Computed values

compound  symmetry  theory  result
Sc5Ga2Te2  Cmce, #64  DFT (r2SCAN)  N(E_F) with SOC 0.43 per eV per atom
RhPtZn6  Pmm2, #25  DFT (r2SCAN)  N(E_F) with SOC 0.30 per eV per atom; cohesive energy E_c including the spin-orbit interaction 2.78 eV/atom
Zr2TiIr2  Immm, #71  DFT (r2SCAN)  N(E_F) with SOC 0.98 per eV per atom; cohesive energy E_c including the spin-orbit interaction 6.55 eV/atom
LaAuGa  P-6m2, #187  DFT (r2SCAN)  N(E_F) with SOC 0.45 per eV per atom
La2CoIr3Si4  P-4m2, #115  DFT (r2SCAN)  N(E_F) with SOC 0.57 per eV per atom; cohesive energy E_c including the spin-orbit interaction 5.97 eV/atom
W2RhIr5  Amm2, #38  DFT (r2SCAN)  N(E_F) with SOC 0.54 per eV per atom; cohesive energy E_c including the spin-orbit interaction 6.90 eV/atom
UNpZr2N4  P2/m, #10  DFT (r2SCAN)  N(E_F) with SOC 0.44 per eV per atom
Ba4PIBr2  P2/m, #10  r²SCAN+rVV10  N(E_F) with SOC 0.41 per eV per atom
Sr3BiTe4  I4/mmm, #139  r²SCAN+rVV10  N(E_F) with SOC 0.10 per eV per atom
HfRh  Pm-3m  DFT (r2SCAN)  N(E_F) with SOC 0.88 per eV per atom; cohesive energy E_c including the spin-orbit interaction 6.52 eV/atom
TiZnSn  Amm2, #38  DFT (r2SCAN)  N(E_F) with SOC 0.44 per eV per atom
L12 HfPt3  -  DFT (r2SCAN)  N(E_F) with SOC 0.05 per eV per atom; cohesive energy E_c including the spin-orbit interaction 6.49 eV/atom
BaCa5Au6  P2/m, #10  DFT (r2SCAN)  N(E_F) with SOC 0.60 per eV per atom
Hf4GaC2Sb  P-6m2, #187  DFT (r2SCAN)  N(E_F) with SOC 0.36 per eV per atom
ZrTa3Co2  Fmm2  DFT (r2SCAN)  N(E_F) with SOC 0.89 per eV per atom; cohesive energy E_c including the spin-orbit interaction 6.37 eV/atom
Mg6Sn2N  Fm-3m, #225  DFT (r2SCAN)  N(E_F) with SOC 0.35 per eV per atom
Ni7Pt2Cu  P-1, #2  DFT (r2SCAN)  N(E_F) with SOC 0.90 per eV per atom; cohesive energy E_c including the spin-orbit interaction 4.66 eV/atom
Y8Ga3Te4Se  R-3m, #166  r²SCAN+rVV10  N(E_F) with SOC 0.43 per eV per atom
CaAu6In2  C2/m, #12  DFT (r2SCAN)  N(E_F) with SOC 0.24 per eV per atom
Sr2Zn5Sn3  Ibam, #72  DFT (r2SCAN)  N(E_F) with SOC 0.28 per eV per atom
Hf3Zr3RhSb2  P-62m, #189  DFT (r2SCAN)  N(E_F) with SOC 0.62 per eV per atom
NiPt3Sn  Pnma, #62  DFT (r2SCAN)  N(E_F) with SOC 0.63 per eV per atom
Hf4SnS8  R-3m, #166  DFT (r2SCAN)  N(E_F) with SOC 0.35 per eV per atom
MgIrB4  Pbam, #55  DFT (r2SCAN)  N(E_F) with SOC 0.11 per eV per atom; cohesive energy E_c including the spin-orbit interaction 5.72 eV/atom
ditantalum silicide (Ta2Si)  Pnma, #62  DFT (r2SCAN)  N(E_F) with SOC 0.28 per eV per atom; cohesive energy E_c including the spin-orbit interaction 7.15 eV/atom
Ta5Rh  Cmmm, #65  DFT (r2SCAN)  N(E_F) with SOC 0.65 per eV per atom; cohesive energy E_c including the spin-orbit interaction 7.36 eV/atom
Mg3Ir2Al  Fd-3m  DFT (r2SCAN)  N(E_F) with SOC 0.30 per eV per atom; cohesive energy E_c including the spin-orbit interaction 4.16 eV/atom
NaAmS2  R-3m  DFT (r2SCAN)  N(E_F) with SOC 0.59 per eV per atom
Y3AuSn3  C2/m, #12  DFT (r2SCAN)  N(E_F) with SOC 0.43 per eV per atom
NbWMoCr  F-43m  DFT (r2SCAN)  N(E_F) with SOC 0.58 per eV per atom
FrKSb3  Fmmm, #69  r²SCAN+rVV10  N(E_F) with SOC 0.04 per eV per atom
Ag14AuAl  Amm2, #38  DFT (r2SCAN)  N(E_F) with SOC 0.25 per eV per atom